Simulation summary

With PBEsol on r²SCAN+rVV10 geometries, we obtain for a free-standing (100) film of 8 cation layers cut from tetragonal (P42/nmc) ZrO2 (indexed on a 3.6 × 3.6 × 5.2 Å cell, with 1 NH3 taken up on each face per 37 Å² cell) (remark: not checked against measurements; it may have no barrier to the lower form; sensitive to the arrangement of H; only metastable) a magnitude of the difference between its faces' vacuum levels of 0.01 eV.
With r²SCAN+rVV10, we obtain for a freestanding (111) film of cubic-phase CeO2 (fluorite, space group Fm-3m) with a thickness of 5 cation layers (3 NH3 adsorbed on each surface per 51 Å² cell) (remark: not checked against measurements; some molecules are loosely bound and turn easily; sensitive to the arrangement of H) a magnitude of the difference between its faces' vacuum levels of 0.01 eV and a change in ionisation energy from the bare film (from the bulk band edge, mean of both faces) of -1.45 eV.
Calculations on a slab model of the monoclinic Hf0.5Zr0.5O2 (101) surface (P21/c, free-standing, 8 cation layers) (Hf planes alternating with Zr planes, H2O coverage: 2 per 41 Å² cell on each face) with r²SCAN on r²SCAN+rVV10 geometries (remark: not checked against measurements; sensitive to the arrangement of H) yield a magnitude of the difference between its faces' vacuum levels of 0.01 eV.
Calculations on a Pbcn GeO2 (110) slab model (α-PbO2 prototype, 4 cation layers, no substrate) (indices for (a, b, c) = (4.3, 5.3, 4.8) Å, 3 H2O(ads) per 33 Å² on each side) with r²SCAN+rVV10 (remark: not checked against measurements; some molecules are loosely bound and turn easily; sensitive to the arrangement of H) yield a magnitude of the difference between its faces' vacuum levels of 0.01 eV and a change in ionisation energy from the bare film (from the bulk band edge, mean of both faces) of -0.43 eV.
Calculations on a free-standing (211) film of 5 cation layers cut from antipolar orthorhombic (Pbca) HfO2 (indexed on a 10.0 × 5.2 × 5.0 Å cell, with 4 × (O replaced by NH) on each face per 89 Å² cell) with PBEsol on r²SCAN+rVV10 geometries (remark: not checked against measurements; sensitive to the arrangement of H) yield a magnitude of the difference between its faces' vacuum levels of 0.00 eV.